DFT results

r2SCAN gives Mg$_2$NBr [R$\bar{3}$m] a heat of formation of -1.14 eV/atom.